Q: What does HSE06 give for ordered CdS₀.₄Se₀.₆ (Cm)?
A: The calculated largest Eg near the Fermi energy is 1.571 eV and the calculated electronic gap between occupied and empty levels is 1.571 eV.

Q: What does LDA give for antifluorite dimagnesium silicide(111) (7.3 Å film) (remark: doubtful: it includes the strain energy of another functional's geometry)?
A: The surface energy σ is 0.70 J m⁻².